We ran r2SCAN+rVV10 on the (121) surface of Sc2Sn2O7 in Pmmn (remark: perhaps lowered by a distortion) and found that its specific surface energy is 1.22 J/m2.

We ran HSE06 hybrid DFT on La6WO12 in R-3 and found that its magnetic moment is 0.00 μ_B/atom.

We ran r2SCAN+rVV10 on an interstitial Cl atom (Cl_i) in tetragonal ordered CdTe0.5Se0.5 in P-4m2 and found that its interstitial chlorine binding energy is -0.35 eV, its volume occupied by a single inserted Cl atom is 21.5 Å3 and its net cell magnetic moment change ΔM for one added Cl atom is 0.00 Bohr magnetons.

We ran r2SCAN meta-GGA on the (201) surface of Zr2Co2In in P4/mbm and found that its specific surface energy is 1.76 J/m2.

We ran r2SCAN meta-GGA on the tetragonal Pt5CdP(001) surface in P4/mmm and found that its specific surface energy is 1.36 J/m2.

We ran RPBE on the orthorhombic Fe5Co(010) surface in Cmmm and found that its ΔE_ads(COOH) at the RPBE level is -0.91 eV, its ΔE_ads(HCOO) at the RPBE level is -1.28 eV and its ΔE_COOH* − ΔE_HCOO* calculated with RPBE is 0.368 eV.

We ran r2SCAN+rVV10 on monoclinic LaSc3Te6 in P21/m and found that its magnetic moment is 0.00 μ_B/atom.

When monoclinic Zr6Sb2N in C2/m is calculated with GGA-PBEsol, the weighted surface energy γ̄ (Wulff shape) is 1.659 J/m2, the Wulff area ratio A_{hkl}/A_total for the dominant form is 30 %, the equilibrium morphology flatness is 1, the elongation of the crystal's equilibrium form is 1.12, the sphericity of the Wulff shape is 0.95 and the ΔEf (5 nm particle) is -0.642 eV atom⁻¹.